{"formula": "HfO2(111) (P2_1/c) deposited on InTaO4(11-1) (P2/c)", "xc": "r2SCAN+rVV10", "work of separation [J/m²]": 2.66, "minimum distance across the interface d_min [Å]": 1.96, "potential step due to the interface dipole [eV]": 0.0537}
{"formula": "SiGe(110) (F-43m) deposited on Si(110) (Fd-3m)", "xc": "r2SCAN+rVV10", "work of separation [J/m²]": 3.48, "minimum distance across the interface d_min [Å]": 2.35, "potential step due to the interface dipole [eV]": 0.0670}